Calculated properties

r²SCAN predicts that a (110)-oriented Be7SiN6 surface [C222] has a surface energy γ of 2.03 J/m2.

HSE predicts that MoLiOBr2F3 [P-1] has a computed minimum direct band gap of 2.17 eV.